Calculated properties

Ta4CoP (110) (space group No. 124), terminated by half a layer of Ta, with CoP beneath; r²SCAN; workfunction 4.04 eV
CrB4 (space group Pnnm), (100) surface, ending in Cr over B; r²SCAN; workfunction 3.67 eV
Co4GaGe3 (01-12) (space group No. 146), Ge-terminated, with CoGe beneath; r²SCAN; workfunction 4.77 eV
IrPdB (010) (space group No. 43), B-terminated, with IrPd beneath; r²SCAN; workfunction 5.29 eV
SrCaPd2Zn (101) (space group No. 44), Sr-terminated, with 2 Pd beneath; r²SCAN; workfunction 2.13 eV
LaAu2Si2 (101) (space group No. 139), Au-terminated, with Si beneath; r²SCAN; workfunction 4.81 eV
ThAu2 (space group P6/mmm), (10-10) surface, ending in half a plane of Au over Th; r²SCAN; workfunction 3.91 eV
D022 VPd3 (101), Pd-terminated, with V beneath; r²SCAN; workfunction 4.19 eV
Zr9Pt11 (space group I4/m), (321) surface, ending in Pt over Pt and Pt; r²SCAN; workfunction 4.13 eV
SrGa3(BO3)4 (11-20) (space group No. 155), O-terminated, with 2 O and Ga beneath; r²SCAN; workfunction 6.16 eV
NdZnSn (space group P63/mmc), (10-14) surface, ending in Zn over Sn, Sn, Zn and 4 Nd; r²SCAN; workfunction 3.93 eV
Pd3Zn5 (space group Cmmm), (110) surface, ending in half a plane of Zn over Pd; r²SCAN; workfunction 4.44 eV